At the B3LYP level, Ga5P2As2Sb (I-4m2, #119) shows a calculated direct band gap of 1.524 eV.